First-principles data

hybrid DFT (HSE06) predicts that the oxygen vacancy (V_O) close to the interface of ZnO(112̄0) with amorphous Al₂O₃ (in the ZnO, 0.5 Å away from interface 1, site bonded to 1 aluminum and 3 zinc atoms) (remark: one site in one model; this method missed its lab check) has an E_t − E_v (+2/0), ZnO of 2.12 eV, an energy from the +2/0 defect transition level up to the ZnO CBM of 0.40 eV, an ε(+2/0) − E_VBM, a-Al₂O₃ of 1.85 eV and an E_CBM(a-Al₂O₃) − ε(+2/0) of 3.59 eV.